(2×1)-reconstructed Si(100) surface with each dimer atom capped by a single H, etch step (*Si)2(*SiH)SiF + HF(g) + H2O(g) → (*Si)(*SiH)SiF2 + *SiH + H2O(g) (HF breaking the Si-Si back bond, with H2O as the proton's relay; biaxially strained by -2%), periodic slab with a lateral area of 1.14 nm² by r²SCAN+rVV10 (remark: not checked against measurements) => combined adsorption energy E_ads of both molecules in the pre-reaction complex (negative if favourable) -0.90 eV, ΔE_rxn with reactants and products at infinite separation -0.79 eV, energy of reaction from infinitely separated reactants to surface-bound products prior to desorption -1.11 eV, desorption energy E_des of the volatile product 0.31 eV
α-cristobalite SiO2(101) with 4.9 Si-H per nm², etch step (*O)3SiH + HF(g) + NH3(g) → (*O)2SiHF + *OH + NH3(g) (HF breaking the Si-O back bond, with NH3 as the proton's relay), periodic slab with a lateral area of 1.63 nm² by HSE06-D3(BJ)//r²SCAN+rVV10 with a ωB97M-V cluster correction (remark: not checked against measurements) => combined adsorption energy E_ads of both molecules in the pre-reaction complex (negative if favourable) -0.85 eV, ΔE_rxn with reactants and products at infinite separation 0.11 eV, energy of reaction from infinitely separated reactants to surface-bound products prior to desorption -0.46 eV